Computed values

Formula  Symmetry  Case  Theory  Remark  Smallest-magnitude principal value of the ²⁹Si hyperfine tensor [MHz]  Median-magnitude eigenvalue of A(²⁹Si) [MHz]  Largest-magnitude principal value of the ²⁹Si hyperfine tensor [MHz]
diamond cubic Si  Fd-3m  Cd on Si's site, charge 0, spin 1, about C3v symmetry, nucleus: Si with 4 Si at 2.36 Å, 3.73 Å from the atom with the most spin, mean of 6 alike  hybrid DFT (HSE06)  the ground state is unsure; the isotropic part lacks core polarization  -5.77  -6.01  -13.3